With GGA-PBE, we obtain for Pt6GeSi2 (space group P-62m, No. 189) (-3% [11-20] uniaxial strain) an electronic density of states near the Fermi level (within about 0.2 eV) of 0.215 states/eV per atom.
With PET-OMat-S (machine-learned potential), we obtain for Ni3Cd3S4 (space group Pm) a bulk modulus B of 51 GPa.
Calculations on β-SbO2 with PBE+D3 yield an E_form of -1.4 eV per atom. As measured, Sb2O4 (phase not stated) has a formation enthalpy of -895 kJ/mol (298 K).
With LDA, we obtain for ZrSi5C3Ge3 (space group P3m1, No. 156) an electronic density of states near the Fermi level (within about 0.4 eV) of 0.247 states/eV per atom.